{"compound": "rhombohedral Cu₆Pd₁₂Zr", "space_group": "R3̄", "method": "r2SCAN", "plasma energy [eV]": 3.31, "Fermi velocity v_F (rms) [×10⁵ m/s]": 3.94, "ρ_0λ product [×10⁻¹⁶ Ω m²]": 20.8, "minimum plasma energy ħω_p [eV]": 2.74, "maximum plasma frequency [eV]": 4.23, "resistivity scaling figure of merit ρλ for the best axis [×10⁻¹⁶ Ω m²]": 13.3}
{"compound": "orthorhombic GaAgPd₄", "space_group": "Cmmm", "method": "r2SCAN", "imaginary dielectric function ε_2 (interband only) at 3 eV": 9.7, "imaginary dielectric function ε_2 (interband only) at 5 eV": 5.5}
{"compound": "In9Ga2Bi", "space_group": "P4/mmm", "method": "r2SCAN", "imaginary dielectric function ε_2 (interband only) at 3 eV": 6.4, "imaginary dielectric function ε_2 (interband only) at 5 eV": 1.3}
{"compound": "monoclinic C₁₄H₉BrN₂O₂", "space_group": "P2₁", "method": "r2SCAN+rVV10", "mean atoms-in-molecules (AIM) charge on C [e]": 0.19, "mean atoms-in-molecules (AIM) charge on H [e]": 0.14, "mean atoms-in-molecules (AIM) charge on O [e]": -1.00, "mean atoms-in-molecules (AIM) charge on N [e]": -0.93, "mean atoms-in-molecules (AIM) charge on Br [e]": -0.07}